First-principles data

Compound & Symmetry & Case & Functional & Result \\
\hline
Sr3Ga2GeSi & C2 & Sb substituting for Ge, 1 in 5 & BEEF-vdW & density of states within about 0.4 eV of the Fermi energy 0.336 states/eV per atom \\
Pd$_2$PtIrGe$_4$ & Pm & - & HSE06 hybrid DFT & density of states within about 0.4 eV of the Fermi energy 0.212 states/eV per atom; mixing energy relative to IrPdGe$_2$ and PtPdGe$_2$ in the Pmn21 structure 0.244 meV atom⁻¹ \\